According to r2SCAN+rVV10, a neutral missing Ge atom (v_Ge) in AgGeTaO5 in C2/c (32-atom cell, from the pure elements) has a defect formation energy of 8.38 eV.
According to r2SCAN, a (10-10)-oriented surface of ruthenium zinc silicide RuZn2Si in P63/mmc (10.3 Å film) has a mean nearest-neighbour (NN) spacing of 2.409 Å, a height difference between the highest and lowest nuclei in the film of 9.048 Å and a shortest interatomic distance d_min of 2.283 Å.
At the HSEsol level, substitutional Mg on the Ni site (Mg_Ni) in γ′-AlNi3 (1 in 24) shows a density of states within about 0.4 eV of the Fermi energy of 0.270 states/eV per atom, a spin polarization P close to the Fermi level of -20.31 %, a total magnetization of the cell of 7.181 μB and a largest single-site spin moment (m_max) of 0.650 μB.
According to r2SCAN+D3(BJ), a sheet of Te2As2Se in R-3m (1 layer) has an electron affinity χ of 3.98 eV.
According to PBEsol, the palladium indium antimonide Pd6InSb in I4/mmm has a calculated bandgap energy of 0.00 eV.
According to HSE06, a (10-10)-oriented surface of francium rubidium bromide FrRb2Br3 in P-3m1 (4.3 Å film) has a calculated lowest direct band-gap energy E_dir of 4.204 eV.
According to PBEsol, a (010)-oriented surface of beryllium mercury zinc telluride BeHgZnTe3 in Imm2 (4.3 Å film) has a surface energy of 0.26 J/m².
At the PBEsol level, La5NS4 in I4/mmm shows a density of states within about 0.2 eV of the Fermi energy of 0.449 states/eV per atom.
At the r2SCAN+rVV10 level, ordered MgAs0.5P3.5 in P1 (remark: doubtful: it includes the strain energy of another functional's geometry) shows an energy of mixing ΔE_mix (reference states: MgP4 and MgAs4, both in space group P21/c) of 11.67 meV atom⁻¹.
At the HSE06+D3(BJ) level, substitutional Br on the Se site (Br_Se) (site 3 of 5) in Sn2Hf2S3Se5 in P3m1 (1 in 15) (remark: doubtful) shows a calculated maximum bandgap in the neighbourhood of the Fermi energy of 0.856 eV, a total magnetization of the cell of 0.500 μB and a largest single-site spin moment (m_max) of 0.109 μB.
At the HSE06 level, the bismuth molybdenum nitride BiMoN3 in C2/c shows a calculated bandgap energy of 1.20 eV.
According to vdW-DF2, SrIn2Bi in Pmmn has a density of states within about 0.2 eV of the Fermi energy of 0.345 states/eV per atom.
At the MACE-MPA-0 (machine-learned potential) level, the (110) surface of L10 FeNi in P4/mmm (8.7 Å film) shows a surface energy of 2.58 J/m².
According to PBEsol+DMFT, the manganese silver indium telluride MnAgIn2Te4 in I-42m has a maximum PM-phase persistent d-shell moment of 4.093 μB and a largest instantaneous d-shell moment m_inst of 4.147 μB.
At the HSE06 level, the (100) surface of MgNiIn in Pnma (4.3 Å film) shows a calculated bandgap energy of 0.00 eV.
At the HSE06 level, In substituting for Ti in Ti2GaN in P63/mmc (1 in 16) shows a density of states within about 0.4 eV of the Fermi energy of 0.323 states/eV per atom.
According to PBEsol, a (010)-oriented surface of scandium zirconium nitride Sc4ZrN5 in Immm (6.7 Å film) has a density of states within about 0.2 eV of the Fermi energy of 0.172 states/eV per atom.
According to MACE-MPA-0 (machine-learned potential), substitutional Fe on the Ir site (Fe_Ir) in intermetallic TaIrNiZn in I-4m2 (1 in 8) has an energy of substitution of 1.23 eV.
According to LDA, a (010)-oriented surface of chromium gallium antimonide CrGa2Sb2 in Ibam (11.7 Å film) (remark: doubtful: it includes the strain energy of another functional's geometry) has a surface energy of 0.59 J/m².
According to TM, the (100) surface of Nb5SiAs2 in I4/mcm (10.0 Å film) has a density of states within about 0.2 eV of the Fermi energy of 0.658 states/eV per atom.
According to MACE-MPA-0 (machine-learned potential), intermetallic Co4NiCu in P3m1 (remark: without LO-TO splitting) has a highest phonon wavenumber at q = 0 (without LO–TO splitting) of 256 cm⁻¹.
At the PBEsol level, a (001)-oriented surface of calcium magnesium oxide Ca2MgO3 in Immm (14.6 Å film) shows an electron affinity χ of 1.20 eV.
At the HISS level, a (10-10)-oriented surface of indium bismuth oxide InBiO2 in P63/mmc (5.8 Å film) (remark: doubtful: it includes the strain energy of another functional's geometry) shows a surface energy of 0.65 J/m².
At the SevenNet-0 (machine-learned potential) level, a (110)-oriented surface of intermetallic VPdAu in I4mm (13.6 Å film) shows a surface energy of 1.40 J/m².